Calculated properties

Cu2AlGaS4 (I-4) by DFT-LDA -> theoretical energy gap 1.1 eV
GeTaCSn (P3m1) by DFT (PBE) -> theoretical energy gap 0.0 eV
GaB₃N₂As₂ (No. 8) by PBE+D3(BJ) -> theoretical energy gap 0.0 eV
LiInSe2 (Pna21), -2% biaxial strain in the (010) plane by HSE06@PBE -> theoretical energy gap 2.6 eV; vs experiment: unstrained LiInSe2 (orthorhombic, Pna21): band gap = 2.86 eV (direct)